At the harmonic transition-state theory on r²SCAN+rVV10//rev-vdW-DF2 level, the dissociation of adsorbed IrCl(CO)₂ into adsorbed Ir(CO)₂ and Cl on Ir(111) (remark: the same calculation in rev-vdW-DF2 missed its lab check on barriers) shows a log10 k_fwd (s⁻¹) at 200 °C of 9.4, a log10 k_fwd (s⁻¹) at 300 °C of 10.1, a log10 k_fwd (s⁻¹) at 400 °C of 10.6 and a log10 of the reverse rate coefficient in s⁻¹ per surface site at 300 °C, for unit coverages of the reacting species of 10.5. According to B2GP-PLYP-D3(BJ)//ωB97X-D3(BJ), dissociative electron attachment to gas-phase Ge(OH)₃ producing Ge(OH)₂⁻ and OH (remark: not checked against measurements) has a thermochemical threshold at 0 K of 2.03 eV. According to r²SCAN, an O atom (bonded to 1 In, 1 Ga and 1 Zn; 3.84 Å from the defect) at interstitial H (charge -1; as a hydroxyl; nearest metals Zn at 2.4 Å, Zn at 2.4 Å, Ga at 2.5 Å, In at 2.9 Å and Ga at 2.9 Å) in low-density amorphous InGaZnO₄ (5.53 g/cm³) (remark: not checked against measurements; a learned potential made the glass; metals trap two of the electrons, and in HSE06 such forms are almost never as stable as charge +1; includes a lasting rearrangement of the glass; without the cell's charged background, about 0.2 eV higher per unit of positive charge; with the core hole its sign may differ) has an initial-state O 1s core-level binding energy shift relative to the O average in the defect-free film of 0.43 eV and an initial-state oxygen 1s core-electron binding energy minus that of the same atom without the defect of 0.69 eV. At the RPBE//rev-vdW-DF2 level, the reaction Ru(C6H6)(chd)* → Ru(cyclo[CCHCHCHCHCH])(chd)* + H* on Ru/Si-terminated CsCl-type RuSi(110) (chd: 1,3-cyclohexadiene) (remark: this method puts whole depositions too far uphill) shows a surface reaction energy ΔE, each adsorbate in its own cell of -0.32 eV. According to r²SCAN+rVV10, restructured a-Al₂O₃ with OH groups after adsorption of 7.2 HCl molecules per nm² (1.11 nm² cell) (remark: a rebuilt layer, which a real surface needn't reach; one patch of a glass that a learned potential made) has a number of broken back bonds per cell of 3. According to r²SCAN+rVV10, La,W-codoped polar orthorhombic HfO₂ (Pca2₁) with 6.25% La and 3.12% W on the cation sites (stress-free, one quasi-random Hf29La2WO64 cell) has an effective coordination number of oxygen of 3.3 and an average bond length l_av of O of 2.127 Å. According to HSE06, a Si dangling bond (backed by two Si and one O) with added F near the interface of La-doped HfO2/SiO2 on Si(001) (0.5 Å into the Si from interface 1, the upper (001) face of Si against SiO2) (remark: one site in one model; shallow levels aren't counted; a lower structure may be missing) has an equilibrium charge state for any Fermi level position in the Si gap of 0.00 e. According to r²SCAN, a Ga atom (bonded to 4 O; 3.39 Å from the defect) at an O vacancy holding two H (charge +2; as one H on metal and a hydroxyl; the missing O was bonded to 4 In; nearest metals In at 2.1 Å, In at 2.3 Å, In at 2.6 Å, In at 2.6 Å and In at 3.3 Å) in amorphous mixed oxide of indium, gallium and zinc in the atomic proportions 4:2:3 (remark: such values missed their lab check; a learned potential made the glass) has a ⁷¹Ga quadrupole coupling constant (C_Q) of 15.3 MHz and an asymmetry η_Q of the quadrupole coupling tensor of 0.52. At the r²SCAN+rVV10 level, wurtzite AlN with Mg on 8.33% of the cation sites and Si on 8.33% of the cation sites (stress-free, one quasi-random Al40Mg4Si4N48 cell, uniform polarization reversal through the layered hexagonal structure) shows a volume per cation at the transition state of 19.68 Å^3, a lattice parameter ratio c/a of the transition-state structure of 1.304 and a calculated electronic band gap (at the transition state) of 3.59 eV. At the scalar-relativistic LDA level, the K–Sn pair (neutral atoms, isolated) (lowest electronic state found, classical scattering by the repulsive part of the potential, by centre-of-mass energy) (remark: not checked against measurements) shows a diffusion cross-section Q⁽¹⁾ at E = 100 eV of 4.61 Å², a diffusion cross-section Q⁽¹⁾ at E = 300 eV of 2.70 Å², a diffusion cross-section Q⁽¹⁾ at E = 1000 eV of 1.40 Å² and a diffusion cross-section Q⁽¹⁾ at E = 3000 eV of 0.689 Å². At the HSE06 level, a C vacancy near the interface of SiO2 on 4H-SiC(11-20) (6.8 Å into the 4H-SiC from interface 2, at a site bonded to 4 Si) (remark: one site in one model) shows a total spin magnetization in charge state 0 of 0.00 μ_B and a shortest distance between Si atoms on opposite sides of the vacancy, charge state 0 of 2.71 Å. At the rev-vdW-DF2 level, NH₂NH(ads) → NHNH(ads) + H(ads) on ε-TaN(101̄1) (N termination) (remark: this method missed its lab check) shows a transition-state energy relative to the adsorbed reactant of 0.50 eV. At the ωB97M-V//ωB97X-D3(BJ) level, the gas-phase ion-pair dissociation e⁻ + CoFCl₂ → CoCl₂⁺ + F⁻ + e⁻ (remark: not checked against measurements) shows a thermochemical threshold at 0 K of 10.12 eV. According to r²SCAN, Sn on Ga's site next to interstitial H in wurtzite GaN (P63mc) (charge 0) has a Bader partial charge q on one nitrogen atom lying 2.0 Å from the defect center of -1.60 e, a N Bader charge (mean of 2 atoms, 2.1 Å from defect centre) of -1.61 e, a Ga Bader charge (mean of 2 atoms, 2.4 Å from defect centre) of 1.64 e, a Ga Bader charge (mean of 2 atoms, 2.8 Å from defect centre) of 1.61 e, a N Bader charge (mean of 3 atoms, 2.9 Å from defect centre) of -1.60 e and a Bader partial charge q on one nitrogen atom lying 3.0 Å from the defect center of -1.60 e. At the PBEsol level, P21/c-phase Hf₀.₅Zr₀.₅O₂ with 12.5% of the cation sites taken by La and 6.25% of the anion sites taken by F (stress-free, one quasi-random Hf14Zr14La4O60F4 cell) (remark: not checked against measurements) shows a pseudocubic lattice parameter, shortest axis of 5.224 Å, a b_pc (a_pc ≤ b_pc ≤ c_pc) of 5.229 Å and a length of the longest pseudocubic cell edge of 5.374 Å. At the RPBE on rescaled rev-vdW-DF2 geometries level, the γ-TiAl(110) slab with one Hf-for-Al substitution 2.7 Å from its Al-terminated surface (indices of the four-atom cell) (remark: the same calculation in rev-vdW-DF2 missed its lab check on pure metals) shows a formation energy of substitutional Hf on the Al site (referenced to the elemental solids) of 1.39 eV and an E_segr from a like site at 5.5 Å depth to this site (negative if exothermic) of 0.01 eV.